Within DFT-HSE06, the (110) surface of CaY2Au2CuIn3 (Amm2) (7.1 Å film) (remark: doubtful: it includes the strain energy of another functional's geometry) is found to have a surface energy of 1.12 J/m².

a TaMoN(010) slab (Cm) (5.9 Å film) was studied in DFT-r2SCAN, where its calculated band gap equals 0.00 eV.

Zr4CoNi3Ge4 (I-42m) was studied in SevenNet-0 (machine-learned potential), where its volume equals 15.9 Å³ per atom.

Within DFT-PBEsol, Li2Mg2BiAs (P-4m2) is found to have a shear modulus (Hill average) of 28.85 GPa, a Young's modulus (Hill average) of 69.99 GPa, an energy of mixing from LiMgAs and LiMgBi in the F-43m structure of 28.42 meV/atom, a Poisson's ratio (Hill average) of 0.213, a longitudinal speed of sound in a polycrystal of 4.296 km/s and a transverse speed of sound in a polycrystal of 2.594 km/s.

LaYPo2 (P4/mmm) was studied in DFT-HSE06 (remark: doubtful: the cell and its end members may not have kept one structure), where its energy of mixing from LaPo and YPo in the Fm-3m structure equals 27.57 meV/atom.

Within optB88-vdW, the (11-20) surface of SrInAlGe2 (P3m1) (6.5 Å film) is found to have a calculated band gap of 0.00 eV.

Within PET-OMAD-S (machine-learned potential), SrYSb (I4/mmm) is found to have a volume of 31.9 Å³ per atom.

An atomically thin sheet of ordered HfSe0.5Te1.5 (Pm) (1 layer) was studied in HSE06+D3(BJ) (remark: doubtful: it includes the strain energy of another functional's geometry), where its energy of formation equals -0.92 eV per atom.

KPbBi (P63mc) was studied in DFT-HSE06, where its calculated band gap equals 0.38 eV.

A neutral vanadium vacancy defect in V4PS8 (F-43m) (26-atom cell) was studied in DFT-PBEsol, where its density of states within about 0.4 eV of the Fermi level equals 0.547 states/eV per atom, its spin polarisation near the Fermi level equals -9.46 %, its net spin moment of the cell equals 2.852 μB and its largest spin moment on one atom equals 0.544 μB.

Within vdW-DF-cx, Hf2FePtSb2 (I-42d) is found to have a calculated band gap of 1.16 eV.

Within r2SCAN+rVV10, P substituting for As in H2CuFe2As2O10 (P-1) (1 in 4) (remark: not the ground state) is found to have a net spin moment of the cell of 22 μB and a largest spin moment on one atom of 4.041 μB.